Simulation summary

crystal	case	theory	remark	result
Cu substituting for Ni at the coincidence interface of Si-terminated NiSi2(111) with Ti-terminated TiN(111)	one solute atom per 0.88 nm², matched at 7:12 surface cells, rotated by 10.9°, TiN strained by -2.8% and -2.8%	RPBE	the same calculation in r2SCAN missed its lab check; an idealized interface, with no sites tried inside the TiN; the conductor would break within itself first	ΔW_sep per solute atom (Rice-Wang), solute on the TiN fracture surface, negative for embrittlement 0.94 eV
C substituting for Si at the coincidence interface of C54 TiSi2(001) with Ta-terminated WC-type TaN(0001)	one solute atom per 1.38 nm², matched at 7:19 surface cells, rotated by 4.2°, TaN strained by -1.2% and -1.8%, with a the shortest axis and c the longest	RPBE	the same calculation in r2SCAN missed its lab check; an idealized interface, with no sites tried inside the TaN; a lower, rearranged form on a fracture surface isn't counted; may depend strongly on the coverage; the conductor would break within itself first	ΔW_sep per solute atom (Rice-Wang), solute on the TiSi2 fracture surface, negative for embrittlement -0.35 eV
Nb-doped Ir Σ5 (210)[001] symmetric tilt grain boundary (fcc)	1 solute atom per 0.83 nm²	r2SCAN	only its sign was checked against measurements; the fracture surfaces are metastable	effect of solute on work of separation, per solute atom, Rice-Wang (positive = cohesion-enhancing, negative = embrittling), ground-state solute site on either fracture surface -0.10 eV; areal change in separation energy caused by the solute, for the most favorable site on either fracture surface -0.02 J/m²
Ru substituting for Al at the coincidence interface of NiAl(110) with Ru(0001)	area per solute 0.93 nm², surface cell ratio 8:15, relative rotation 30°, residual Ru strain -0.2% / -2.2%	PBEsol	the same calculation in r2SCAN missed its lab check; an idealized interface, with no sites tried inside the Ru; the conductor would break within itself first	ΔW_sep per solute atom (Rice-Wang), solute on the NiAl fracture surface, negative for embrittlement 0.21 eV